Calculated properties

BaSr3Pd (space group Pmn21); r²SCAN+rVV10; closest Sr–Pd contact distance 3.00 Å; closest Ba–Pd contact distance 3.07 Å
Ag2Al3 (space group Immm); r²SCAN; closest Ag–Al contact distance 2.70 Å; NN Al–Al separation 2.77 Å
K2CeThSe4 (space group P2/m); r²SCAN+rVV10; closest Th–Se contact distance 2.94 Å; closest Ce–Se contact distance 3.01 Å; closest K–Se contact distance 3.25 Å
Y4GeAs2Se (space group P2/m); r²SCAN; closest Y–As contact distance 2.87 Å; closest Y–Ge contact distance 2.89 Å; closest Y–Se contact distance 2.94 Å